Simulation summary

formula; case; method; remark; log10(rate on oxidised TiN / rate on SiO2) at 250 °C; log10(rate on oxidised TiN / rate on SiO2) at 400 °C; log10(rate on oxidised TiN / rate on SiO2) at 550 °C
TiN(111) with a monolayer of O occupying the next N sites and an H:O ratio of 1:3 in that layer, versus amorphous SiO2 with 4.1 OH per nm²; initial uptake of MoOCl4 with no inhibitor, precursor at 10 Pa; transition-state theory on rev-vdW-DF2//r2SCAN+rVV10 (no better than guessing on published processes); "this method missed its lab check on sticking probabilities; first steps on ideal surfaces, not a film's selectivity; one patch of a glass that a learned potential made; the slab has a lower form; this approach missed its lab check on selectivity"; 2.3; 2.9; 3.2